SrEuI2F2 (space group P4mm); r2SCAN+rVV10; magnetisation 0.52 T
CaFeO3 (space group Pnma); r2SCAN; magnetisation 0.86 T; spin polarisation at Fermi level 2 %